Computed values

Hf<sub>0.5</sub>Zr<sub>0.5</sub>O<sub>2</sub> (polar orthorhombic Pca2₁) doped with Ca on 3.12% of the cation sublattice and charge-balanced by vacancies on 1.56% of O sites ((111) film at 0% biaxial strain, one quasi-random Zr16Hf15CaO63 cell, uniform polarization reversal with oxygen crossing the cation planes, through Pbcm) was studied in r2SCAN+rVV10 (remark: this method missed its lab check; real films switch at far lower fields), where its intrinsic coercive field from the maximum slope of the switching path, forward equals 17.7 MV/cm and its backward-switching intrinsic E<sub>c</sub>, from the steepest gradient of the energy–polarization path equals 16.5 MV/cm.
As-site N at the (111) ISF in gallium arsenide (GaAs) (F-43m, #216) (charge 0) was studied in HSE06 on r2SCAN geometries (VASP) (remark: not checked against measurements), where its E<sub>seg</sub> at the site nearest the fault plane, negative for binding equals 0.018 eV and its E<sub>seg</sub> at the most stable site near the fault, negative for binding equals 0.009 eV.
a pair of neutral He and S atoms in vacuum (lowest electronic state found, spin-unrestricted) was studied in scalar-relativistic r2SCAN, where its net number of unpaired electrons at 2 Å equals 2, its net number of unpaired electrons at 2.2 Å equals 2, its net number of unpaired electrons at 2.4 Å equals 2, its net number of unpaired electrons at 2.6 Å equals 2 and its net number of unpaired electrons at 2.8 Å equals 2.
Within DD-PBE0 on HSE06 geometries, a F<sub>O</sub> center in ordered Hf<sub>0.5</sub>Zr<sub>0.5</sub>O<sub>2</sub> (Pc, #7) (polar orthorhombic phase, Hf and Zr in alternate (001) planes, charge 0, spin 1/2, on the O site with 1 Hf and 2 Zr at a mean 2.11 Å, about C1 symmetry, nucleus: Hf with 7 O at 2.05 to 2.25 Å, 3.25 Å from the atom with the most spin) is found to have a Voronoi atomic spin population ρ of 0.071 electrons.
Within r2SCAN + Boltzmann transport, Ta-capped fcc Ir(111) (thin cap, melt-quenched) (layer of 26 atoms per nm², mean of 2 samples, 102 Å² surface cell) (remark: this method missed its lab check; a learned potential made the layer; so thin a layer can crystallize, which makes the result depend on the cell) is found to have a 1 − p, with p the Fuchs specularity parameter (0 for specular reflection) of 0.734 and a dρ/d(1/t) per surface in the thick-film limit of 4.31 μΩ cm nm.
A C atom (in C2H6N; bonded to 3 H and N; one of 2 alike) of the adsorbed product of the step SiMe2(NMe2)2 → SiMe2(NMe2)* + NMe2* on bare TiN(100) (coverage 0.86 per nm²) was studied in PBEsol ΔSCF on r2SCAN+rVV10 geometries (remark: its lab check passed, but had no case like this; the product may have lower forms; the hole is probably overscreened in this small cell), where its Fermi-referenced C 1s XPS binding energy calibrated to a single measured peak equals 285.98 eV.
Within r2SCAN meta-GGA, zinc on an iridium site at a coherent twin boundary (CTB) on (111) in Ir (Fm-3m, #225) is found to have a Bader charge on Zn at the site closest to the fault plane of 0.69 e, a distance between zinc and its closest atom, for Zn on the site nearest the fault plane of 2.723 angstrom, a Q<sub>Bader</sub>(Zn), far from the fault of 0.70 e, a nearest-neighbor distance of Zn far from the fault of 2.716 angstrom and a V<sub>rel</sub> (far from the fault) of -0.6 Å³.
the reactant-side complex (gas-phase ligand exchange, Al(CH<sub>3</sub>)<sub>2</sub>Cl + BH<sub>3</sub> → AlH(CH<sub>3</sub>)<sub>2</sub> + BH<sub>2</sub>Cl) (singlet) was studied in PBE0-D3(BJ)//ωB97X-D3(BJ) (remark: not checked against measurements), where its H(298 K) − ΣH(free reactants, 298 K) equals -139.3 kJ/mol.
Within PBEsol on HSE06 geometries, the Zr<sub>Si</sub>–V<sub>O</sub> complex in low quartz (SiO<sub>2</sub>) (charge -1, spin 1/2, about C1 symmetry, nucleus: Si with 3 O at 1.68 Å, 2.66 Å from the atom with the most spin) (remark: the isotropic part lacks core polarization) is found to have a Fermi-contact hyperfine coupling a for silicon-29 of 60.3 MHz and an anisotropic ²⁹Si hyperfine constant b (A∥ = a + 2b) of -7.30 MHz.
Si<sub>2</sub>H<sub>6</sub>* → 2 SiH<sub>3</sub>* on F-precovered Mo(110) (10.7 F/nm²) (1.12 nm² cell) was studied in RPBE//rev-vdW-DF2 (remark: not checked against measurements; the layer rearranges into a higher form than its reference, and a lower one may exist; an adsorbed state may be short-lived; it may split as it lands; the layer has a lower arrangement that the search missed), where its ΔE<sub>r</sub> (each adsorbed species calculated separately) equals -2.87 eV.
A Zn<sub>Si</sub> center in β-Si<sub>3</sub>N<sub>4</sub> (charge 0, spin 1, about Cs symmetry, nucleus: Si with 4 N at 1.72 to 1.75 Å, 1.75 Å from the atom with the most spin, mean of 2 alike) was studied in HSE06 hybrid DFT (remark: the isotropic part lacks core polarization), where its Fermi-contact hyperfine coupling a for silicon-29 equals 14.5 MHz and its anisotropic ²⁹Si hyperfine constant b (A∥ = a + 2b) equals 0.11 MHz.
gaseous WF2(OH) (name: difluoro(hydroxo)tungsten) was studied in ωB97M-V//ωB97X-D3(BJ) (remark: a ground state's spin is unsure), where its spin multiplicity of the ground state equals 4.
Interstitial O in wurtzite GaN (P63mc) (net spin 1 μB at charge -1 and 0 μB at charge -2, in a metastable form at charge -2) was studied in HISS + one-dimensional multiphonon theory with HSE06 coupling (remark: one charge is never the lowest (negative U); other routes probably dominate; depends on where the coupling is taken; such values missed their lab check badly, and real capture can be far faster), where its direct multiphonon-emission cross section for valence-band hole capture at 300 K, q = -2 equals 3.2e-21 cm².
S substituting for Al at the Σ9 (221)[1-10] symmetric tilt grain boundary in CsCl-type RuAl (substituting for Al 2.6 Å from the boundary plane, one solute atom per 0.80 nm²) was studied in r2SCAN meta-GGA (remark: not checked against measurements), where its energy of the segregated solute minus that of the solute on a substitutional site in bulk RuAl equals -0.63 eV.
yttrium tungsten carbide (YWC<sub>2</sub>) (Pnma, #62) (r2SCAN structure, axes b < a < c) was studied in LAK, where its ⟨v<sub>F</sub>⟩ equals 4.65 ×10⁵ m/s.
Within r2SCAN+rVV10, one N2 molecule in porous OSG (SiCOH) with CH3/Si = 2/3 (Si<sub>27</sub>C<sub>18</sub>O<sub>45</sub>H<sub>54</sub> cell) (at one cell's bottleneck, centred 2.98 Å from the nearest atom of the undisturbed glass, closest contact N to H 2.96 Å, at the transition state) (remark: the glass is a bond-switching model; what the saddle joins is unconfirmed; a lower path may be missing; the top is approximate, as no saddle converged) is found to have a guest harm. vib. freq. (highest, glass fixed) of 2500 cm⁻¹, a guest harm. vib. freq. (2nd highest, glass fixed) of 50 cm⁻¹ and an ω<sub>harm</sub> of the guest (3rd highest mode, fixed host) of 50 cm⁻¹.
A P<sub>Se</sub> center in As<sub>2</sub>Se<sub>3</sub> (C2/m, #12) (on the 4i site with 3 As neighbours at a mean 2.64 Å) was studied in DD-RSH-CAM, where its r<sub>min</sub>(P–Se), charge state q = +1 equals 2.31 angstrom, its P displacement from the ideal lattice site, charge state +1 equals 0.81 angstrom, its r<sub>min</sub>(P–As), charge state q = -1 equals 2.37 angstrom and its P displacement from the ideal lattice site, charge state -1 equals 0.24 angstrom.
Within rev-vdW-DF2, BBB* dissociation to B2* + B* at the (10-15) surface of ruthenium (remark: this method missed its lab check) is found to have an activation energy (E<sub>a</sub>) relative to the adsorbed reactant state of 0.63 eV.
a pair of neutral Ru and W atoms in vacuum (lowest electronic state found, the interaction energy over the bare nuclei's repulsion) was studied in scalar-relativistic r2SCAN (remark: not checked against measurements; lacks spin-orbit coupling, which matters here), where its φ(r = 1.1 Å) equals 0.00306, its φ(r = 1.2 Å) equals 0.00197, its φ(r = 1.3 Å) equals 0.00121, its φ(r = 1.4 Å) equals 0.000701, its φ(r = 1.5 Å) equals 0.000359 and its φ(r = 1.6 Å) equals 0.000136.
The band of the Ti-F stretch of F bonded to Ti (one mode per cell) on fluorinated anatase TiO2(101), with 5.2 terminal F and 5.2 bridging F per nm² (1.2 nm² cell) was studied in DFT (PBEsol), where its ⟨d⟩ of the stretching bonds equals 1.745 angstrom.
Au migration by the vacancy mechanism in Ti5Si3 (P63/mcm) (on Ti's site, paired with a vacancy of Ti) was studied in RPBE on r2SCAN geometries (remark: not checked against measurements; activation energies built on it missed their lab check), where its migration energy along [001] equals 2.47 eV, its upper bound on the barrier to 3D long-range migration, E<sub>m</sub> equals 2.98 eV and its highest saddle-point energy for solute jumps, relative to the most stable solute–vacancy pair equals 1.05 eV.
Within rev-vdW-DF2, an ordered monolayer of the carboxylic acid C5H10O2 (R-COOH → RCOO* + ½ H2, R = butyl) on bare Co(0001) (5.44 molecules per nm², 2 per cell) (remark: not checked against measurements) is found to have an energy of reaction per attached molecule starting from the unfunctionalised substrate and the gas (negative if downhill) of -1.25 eV, an areal reaction energy ΔE/A (uncoated surface and gas as reference, ΔE < 0 favorable) of -6.8 eV/nm² and a work function of the bare surface of 5.23 eV.
Within RPBE//r2SCAN+rVV10, the reaction Ga(NMe2)* + 2 F* → Ga vacancy + GaF2(NMe2)(g) at a top Ga atom (originally bonded to 5 F) on GaF<sub>3</sub>(01-12) at its fivefold site (2.01 nm² cell) (remark: not checked against measurements; a state may be metastable; a structure isn't fully relaxed; its electronic state is in doubt) is found to have an etch product desorption energy of 0.78 eV.
the ligand-exchange equilibrium [CrO<sub>2</sub>(O<sub>2</sub>)(H<sub>2</sub>O)] + H<sub>2</sub>O<sub>2</sub> ⇌ [CrO(O<sub>2</sub>)<sub>2</sub>(H<sub>2</sub>O)] + H<sub>2</sub>O in water (ligand, in any protonation state: peroxide) was studied in r2SCAN-D4/SMD//B3LYP-D4 with 12 explicit outer waters (remark: not checked against measurements, and ωB97M-V/SMD's mean absolute error on binding constants is 1.8 log units), where its log_10 K (25 °C) equals 3.3.
the reaction Mo(CO)5* → Mo(CO)4* + CO* on Si-terminated hexagonal MoSi2(10-11) was studied in rev-vdW-DF2, where its d<sub>TS</sub>(Mo-C), breaking bond equals 2.71 angstrom, its magnitude of the imaginary frequency at the transition state in the rigid-slab approximation equals 147 cm⁻¹, its net Bader charge of the adsorbate at the transition state equals -2.84 e and its ZPVE correction to the forward barrier height equals -0.02 eV.
O interstitial in 1:3:2 (In:Ga:Zn) amorphous In-Ga-Zn oxide (at a site where it rests at charge 0 as a peroxide ion, with O bonded to Ga at 1.92 Å, Zn at 2.12 Å, and O bonded to Ga at 1.89 Å, Zn at 2.00 Å) was studied in HSE06 hybrid DFT (remark: a learned potential made the glass; not checked against measurements, and a related check on crystals missed; the RPA puts such levels lower in energy; one site in one model), where its (2-/0) defect level below the bottom of the conduction band equals 1.09 eV.
Within scalar-relativistic r2SCAN, an isolated pair of neutral Be and Bi atoms (lowest electronic state found, relative to the separate atoms) (remark: not checked against measurements; lacks spin-orbit coupling, which matters here) is found to have an E<sub>int</sub> at R = 1.4 Å of 11.35 eV, an E<sub>int</sub> at R = 1.5 Å of 7.325 eV, an E<sub>int</sub> at R = 1.6 Å of 4.477 eV, an E<sub>int</sub> at R = 1.8 Å of 1.134 eV, an E<sub>int</sub> at R = 2 Å of -0.304 eV and an E<sub>int</sub> at R = 2.2 Å of -0.853 eV.
Within LC-ωPBE-D3(BJ)/SMD//B3LYP-D4, the aqueous-phase F⁻ attack that cleaves the Si–N bond of the SiN_x model cluster Si(NH<sub>2</sub>)F<sub>2</sub>-NH<sub>2</sub> (3 further explicit waters, etchant at 1 mol/L, associative path) (remark: this method missed its lab check; ωB97M-V's Si-N barriers are far below those from measured etch rates) is found to have a Gibbs free energy barrier at 25 °C (largest rise from the reactants or any preceding minimum) of 50.6 kJ/mol and a log10(k<sub>Eyring</sub>/s⁻¹) per bond at 25 °C with 1 mol/L etchant of 3.9.
Within scalar-relativistic MP2, a pair of neutral Be and Ru atoms in vacuum (lowest electronic state found, classical scattering by the repulsive part of the potential, by centre-of-mass energy) (remark: not checked against measurements) is found to have a diffusion cross-section Q⁽¹⁾ at E = 100 eV of 2.13 Å², a diffusion cross-section Q⁽¹⁾ at E = 300 eV of 1.18 Å², a diffusion cross-section Q⁽¹⁾ at E = 1000 eV of 0.533 Å² and a diffusion cross-section Q⁽¹⁾ at E = 3000 eV of 0.223 Å².
Within ωB97X-D3(BJ), gaseous SeH⁺ (triplet, cation of: selenium monohydride) is found to have a ZPVE of 0.149 eV and a harmonic vibrational frequency of 2398 cm⁻¹.
Within r2SCAN+rVV10, a free-standing (010) film of 8 cation layers cut from polar orthorhombic (Pca21) ZrO2 (polar axis c, bare) (remark: the same calculation in HSE06 missed its lab check; the k-mesh can miss a band edge) is found to have an E<sub>vac</sub> − E<sub>VBM</sub>(bulk) averaged over both surfaces of 7.60 eV.
An H on metal at an O vacancy holding two H (charge +2) in low-density amorphous structure of InGaZnO<sub>4</sub> at 4.75 grams per cubic centimetre was studied in LAK on r2SCAN geometries (remark: such values missed their lab check, which had only other elements; a learned potential made the glass; some sites include a lasting rearrangement of the glass), where its magnitude of the ²H NQCC C_Q, 8-site average equals 0.067 MHz, its smallest ²H NMR quadrupolar coupling magnitude C_Q in a set of 8 sites equals 0.040 MHz, its maximum magnitude of the ²H quadrupolar coupling constant C_Q over 8 sites equals 0.086 MHz and its 1σ spread in the magnitude of C_Q(²H) across 8 sites equals 0.017 MHz.